Computed values

We ran RPBE ΔSCF on r2SCAN+rVV10 geometries on a surface Ru atom (bonded to 6 Al and 4 Ru, and to Ti of the adsorbate; 0.2 Å below the adsorbate-free surface's top heavy atom) beside intact adsorbed TiCl4 on bare RuAl (110) substrate (areal coverage of 1.00 per square nanometer) (remark: its lab check passed, but had no case like this; partly dissociated, with a bond stretched by over 18%; at best metastable, as a reacted form is lower) and found that its core-level Ru 3d5/2 binding-energy shift (relative to the substrate's own line) is 0.44 eV.